First-principles data

Compound & Space group & System & Functional & Result \\
\hline
Sc₅ZrIn₄ & P4/mmm, no. 123 & - & HSE12s & DOS near E_F (about ±0.2 eV) 0.662 states/eV per atom \\
Ru₄IrNiAl₄ & P4mm, no. 99 & - & DFT-LDA & DOS near E_F (about ±0.2 eV) 0.820 states/eV per atom \\
Y₄Ru₃Ni & - & (100)-oriented slab, roughly 7 Å in thickness, a {110} face of the cubic parent, outermost nickel substituted with platinum & rev-vdW-DF2 & electron work function 4.08 eV \\
LiScTl₂F₆ & Fm3̄m, no. 225 & V_Sc× center, calculated in a cell of 40 atoms & HISS & computed largest energy gap near the Fermi level 2.364 eV; computed energy of the lowest unoccupied state relative to the highest occupied state 1.906 eV; total spin moment m_s of the cell 1 μB; highest spin moment of any atom 0.283 μB \\